1. HfZrO4 in Pc, Ta on Hf's site next to a vacancy of Zr, an ordered alloy, in its lowest form at each charge: HSE (remark: not checked against measurements) relaxation volume of the defect with charge -1, electron chemical potential at the VBM 1.2 Å^3, relaxation volume for q = -1, E_F at the CBM -0.5 Å^3, sensitivity of the defect formation energy to biaxial tensile strain in the (001) plane, charge state -1, electron chemical potential at the VBM 100 meV/%, dE_f/dε (uniaxial stress ∥ [100], tensile ε > 0, q = -1, E_F = E_VBM) 79 meV/%
2. cubic boron arsenide in F-43m, no. 216, Ca interstitial, in the lowest-lying minimum on its diffusion path: GGA-PBEsol (remark: not checked against measurements) relaxation volume of the defect with charge +2, electron chemical potential at the VBM 28.0 Å^3, relaxation volume for q = +2, E_F at the CBM 25.8 Å^3
3. 4H-silicon carbide in P6_3mc, no. 186, Al-N pair (Al_Si–N_C), lowest-energy structure taken separately for each charge: r²SCAN (remark: not checked against measurements) relaxation volume in charge state 0 0.5 Å^3, formation energy sensitivity to equibiaxial tensile strain in the (001) plane for the defect with charge 0, ∂E_form/∂ε -22 meV/%, strain sensitivity of the defect formation energy under [100] uniaxial tensile stress, signed minimum over orientations (q = 0) -11 meV/%, rate of change of the formation energy with uniaxial-stress tensile strain along [100], q = 0, highest value over orientations -6 meV/%
4. alpha-quartz SiO2 in P3221, Al on Si's site next to As on Si's site, in its lowest form at each charge: HSE (remark: not checked against measurements) relaxation volume of the defect with charge +1, electron chemical potential at the VBM 1.7 Å^3, relaxation volume for q = +1, E_F at the CBM 18.5 Å^3